Simulation summary

| crystal | method | remark | result |
|---|---|---|---|
| amorphous Nb$_{0.7}$Ga$_{0.3}$O$_{2.2}$/4H-SiC gate stack | r²SCAN with hybrid band edges | a learned potential made the glass; this method failed a lab check: barrier for electrons | CBO (insulator relative to the semiconductor) 0.128 eV |
| BaB$_2$Se$_6$(001) with a ZrW$_2$(110) overlayer | r²SCAN+rVV10 | this method failed a lab check: work of separation | ideal work of separation 2.98 J m⁻² |
| amorphous Ca$_{0.6}$La$_{0.4}$O$_{1.2}$/4H-SiC gate stack | dielectric-dependent PBE0 | a learned potential made the glass | calculated dielectric film band gap (E$_g$) 4.684 eV |
| amorphous Sr$_{0.7}$Mg$_{0.3}$O/GaN gate stack | dielectric-dependent PBE0 | a learned potential made the glass | calculated dielectric film band gap (E$_g$) 4.633 eV |